## BaPt2Al2 [P4/nmm, tetragonal]
DFT-r2SCAN results
planar-surface αs: 34 %
localised surface plasmon Q factor (−ε1/ε2) for 633 nm light: 0.84
R(633 nm): 67 %
visible light transmission (VLT) at 10 nm film thickness: 37 %
ΔR between polarizations at 633 nm: 10 points
avg. imaginary dielectric constant from band-to-band transitions (800–2500 nm): 37.1

## CrB-type NbB
DFT-r2SCAN results
planar-surface αs: 43 %
localised surface plasmon Q factor (−ε1/ε2) for 633 nm light: 0.02
R(633 nm): 56 %

## Au2TlP2 [Cmcm, orthorhombic]
r2SCAN+rVV10 results
planar-surface αs: 50 %
localised surface plasmon Q factor (−ε1/ε2) for 1064 nm light: 0.44
R(1064 nm): 61 %
visible light transmission (VLT) at 10 nm film thickness: 34 %
ΔR between polarizations at 1064 nm: 21 points

## LuPt [Pnma, orthorhombic]
DFT-r2SCAN results
planar-surface αs: 43 %
localised surface plasmon Q factor (−ε1/ε2) for 633 nm light: 0.01
R(633 nm): 49 %
visible light transmission (VLT) at 10 nm film thickness: 32 %
ΔR between polarizations at 633 nm: 5 points
second-largest principal plasma energy ħω_p as a fraction of the largest: 0.87

## CaPdIn2 [Cmcm, orthorhombic]
DFT-r2SCAN results
planar-surface αs: 39 %
localised surface plasmon Q factor (−ε1/ε2) for 633 nm light: 0.23
R(633 nm): 54 %
visible light transmission (VLT) at 10 nm film thickness: 28 %
ΔR between polarizations at 633 nm: 10 points

## LuTa2B6 [P6/mmm]
DFT-r2SCAN results
planar-surface αs: 39 %
localised surface plasmon Q factor (−ε1/ε2) for 633 nm light: 0.08
R(633 nm): 54 %

## PdAs2 [Pa-3, cubic]
DFT-r2SCAN results
planar-surface αs: 42 %
localised surface plasmon Q factor (−ε1/ε2) for 633 nm light: 0.00
R(633 nm): 58 %
visible light transmission (VLT) at 10 nm film thickness: 13 %
ΔR between polarizations at 633 nm: 0 points
second-largest principal plasma energy ħω_p as a fraction of the largest: 1

## Pt9Si [Cmmm, orthorhombic]
DFT-r2SCAN results
planar-surface αs: 27 %
localised surface plasmon Q factor (−ε1/ε2) for 633 nm light: 0.73
R(633 nm): 71 %
visible light transmission (VLT) at 10 nm film thickness: 21 %
ΔR between polarizations at 633 nm: 8 points
avg. imaginary dielectric constant from band-to-band transitions (800–2500 nm): 50.8

## HgIn2TaSe2 [P-6m2]
r2SCAN+rVV10 results
planar-surface αs: 38 %
localised surface plasmon Q factor (−ε1/ε2) for 633 nm light: 0.54
R(633 nm): 62 %
visible light transmission (VLT) at 10 nm film thickness: 36 %
ΔR between polarizations at 633 nm: 39 points

## Pt2InS3 [P-3m1, trigonal]
DFT-r2SCAN results
planar-surface αs: 53 %
visible light transmission (VLT) at 200 nm film thickness: 0.0 %

## BaMg4Cd4 [I4/mmm]
r2SCAN+rVV10 results
planar-surface αs: 24 %
localised surface plasmon Q factor (−ε1/ε2) for 800 nm light: 0.84

## C14 MgIr2
DFT-r2SCAN results
planar-surface αs: 37 %
localised surface plasmon Q factor (−ε1/ε2) for 633 nm light: 0.01
R(633 nm): 60 %
visible light transmission (VLT) at 10 nm film thickness: 13 %
ΔR between polarizations at 633 nm: 13 points
second-largest principal plasma energy ħω_p as a fraction of the largest: 1

## BaTe6 [P4/mmm, tetragonal]
r2SCAN+rVV10 results
planar-surface αs: 26 %
localised surface plasmon Q factor (−ε1/ε2) for 633 nm light: 7.27
R(633 nm): 65 %

## CaIn2Sn [I4/mmm, tetragonal]
DFT-r2SCAN results
planar-surface αs: 24 %
localised surface plasmon Q factor (−ε1/ε2) for 532 nm light: 0.99
R(532 nm): 75 %
visible light transmission (VLT) at 10 nm film thickness: 16 %
ΔR between polarizations at 532 nm: 11 points

## Hf2S [P63/mmc, hexagonal]
r2SCAN+rVV10 results
planar-surface αs: 53 %
localised surface plasmon Q factor (−ε1/ε2) for 633 nm light: 0.00
R(633 nm): 51 %
visible light transmission (VLT) at 10 nm film thickness: 25 %
ΔR between polarizations at 633 nm: 14 points

## pyrite-type PtBi2 [Pa-3]
r2SCAN+rVV10 results
planar-surface αs: 36 %
localised surface plasmon Q factor (−ε1/ε2) for 800 nm light: 0.00